Simulation summary

According to DFT-PBEsol, SnInNi2 (space group P4/mmm) has a density of electronic states g(E) within roughly 0.4 eV on either side of the Fermi level of 0.375 states/eV per atom, a Hill-averaged shear modulus G_H of 34.00 GPa, a Young's modulus (Voigt–Reuss–Hill average) of 93.99 GPa, a max. Γ phonon freq. (computed cell) of 196.6 cm⁻¹, an isotropic Poisson ratio (VRH) of 0.382 and a longitudinal sound speed in the polycrystalline material of 4.307 km s⁻¹. At the DFT-r2SCAN level, Pt3CuCa2 (space group R-3m) shows a bulk modulus B_0 of 129 GPa. At the DFT-PBEsol level, HfBaP2O8 (space group C2/m) shows a mean atomic volume of 15 Å^3/atom. According to DFT-PBEsol, InAgPdHf (space group F-43m) has an electron-phonon resistivity at 300 K of 30 μΩ·cm. According to DFT-HSE06, ZrMgSi (space group P-6m2) (on the lattice of ZrZnSi) has a density of electronic states g(E) within roughly 0.2 eV on either side of the Fermi level of 0.136 states/eV per atom. At the DFT (LDA) level, Zn3MgS2Te2 (space group R3m) shows a mean atomic volume of 24 Å^3/atom. According to PET-MAD-S 1.6 (machine-learned potential), Ga3AsSb2 (space group P-3m1) has a mean atomic volume of 22 Å^3/atom. According to DFT-PBEsol, K6OTe2 (space group Fm-3m) has a hole effective mass (harmonic mean over directions) of 0.636 m₀, a Hill-averaged shear modulus G_H of 9.00 GPa, a Young's modulus (Voigt–Reuss–Hill average) of 22.25 GPa, a c11 of 27.50 GPa and a c12 of 7.35 GPa.